Simulation summary

| Formula | System | Method | Remark | ¹⁷O quadrupole coupling C_Q (eQV_zz/h) [MHz] |
|---|---|---|---|---|
| a-InGaZnO4 at a low density of 4.75 g/cm³ | O atom (bonded to 2 In, 1 Ga and 1 Zn at 2.00 to 2.17 Å), quenched sample no. 5, free of defects | HSE06 on r²SCAN geometries | such values missed their lab check; a learned potential made the glass | 2.02 |